Computed values

Compound	Symmetry	Theory	Remark	Energy of mixing ΔE_mix (reference states: Ca3Al2As4 and Ca3Ga2As4, both in space group C2/c) [meV/atom]
Ca6Al3GaAs8	P1	SCAN	doubtful: it includes the strain energy of another functional's geometry	0.007